Calculated properties

Crystal; Space group; Functional; Volume [Å^3/atom]
Na3HClF; C2/m, no. 12; SevenNet-l3i5 (machine-learned potential); 17.0
BaSr2Al2SnO9; P-3m1, no. 164; MACE-MPA-0 (machine-learned potential); 12.5
Ba3CaO4; Pm-3m, no. 221; SevenNet-0 (machine-learned potential); 20.4
Ca2MgAsBi; Cmc21; PET-OMAD-S+D3(BJ) (machine-learned potential); 26.3